{"formula": "CaN6", "sg": "Fddd, #70", "case": "Se dopant on a N site (2-fold site), 1 in every 36 substituted", "xc": "GW (G0W0@r2SCAN)", "calculated width of the largest electronic gap close to EF [eV]": 3.042, "calculated gap between the highest occupied and lowest unoccupied levels [eV]": 3.042}
{"formula": "B3 AlP", "case": "Br dopant on a P site, doped with 3.7% bromine", "xc": "r2SCAN meta-GGA", "length of lattice vector a [Å]": 5.490, "⟨d⟩ from the doped site to its 4 NNs [Å]": 2.726, "volume change per atom [%]": 0.607}
{"formula": "Cd5Hg2S6Se", "sg": "Imm2", "case": "neutral Cd-on-Hg antisite (next to 4 S), 28-atom cell", "xc": "HSE06 hybrid DFT", "calculated width of the largest electronic gap close to EF [eV]": 1.335, "calculated gap between the highest occupied and lowest unoccupied levels [eV]": 1.335}
{"formula": "orthorhombic CaZrO3", "case": "Ta dopant on a Ca site, 1 in every 8 substituted", "xc": "AM05", "remark": "doubtful: it includes the strain energy of another functional's geometry", "ΔE_sub [eV]": 5.7}
{"formula": "CaIrNi", "sg": "C2/m", "xc": "rVV10", "electronic DOS in a window of about ±0.4 eV centered on the Fermi energy [states/eV per atom]": 0.736}
{"formula": "(110)-oriented Ti4MoCo3 surface", "sg": "P4/mmm, #123", "case": "6.4 Å thick", "xc": "HSE12", "work function [eV]": 4.4}
{"formula": "(110)-oriented Mg5Zn surface", "sg": "P4/mmm, #123", "case": "8.9 Å thick", "xc": "r2SCAN meta-GGA", "average nearest-neighbour interatomic distance [Å]": 2.947, "film thickness measured between the outermost atomic centers [Å]": 7.021, "minimum nearest-neighbour distance [Å]": 2.764}
{"formula": "CaAgGa4", "sg": "C2/m, #12", "xc": "DFT-LDA", "electronic DOS in a window of about ±0.4 eV centered on the Fermi energy [states/eV per atom]": 0.353}
{"formula": "Ca4RhPd3", "sg": "P4/mmm, #123", "case": "neutral missing Pd atom (site 2 of 3), simulation box of 32 atoms", "xc": "DFT (PBEsol)", "electronic DOS in a window of about ±0.4 eV centered on the Fermi energy [states/eV per atom]": 0.399}
{"formula": "(11-20)-oriented SrPd2Al surface", "sg": "R-3m, #166", "case": "8.7 Å thick", "xc": "HSE06 hybrid DFT", "remark": "doubtful: it includes the strain energy of another functional's geometry", "surface energy γ [J/m2]": 1.0}
{"formula": "(110)-oriented chalcopyrite ZnSnN2 surface", "case": "6.7 Å thick", "xc": "AM05", "IP [eV]": 5.3}
{"formula": "(010)-oriented Au4InSn2 surface", "sg": "Pbam, #55", "case": "5.2 Å thick", "xc": "r2SCAN meta-GGA", "remark": "doubtful", "electronic DOS in a window of about ±0.2 eV centered on the Fermi energy [states/eV per atom]": 0.384}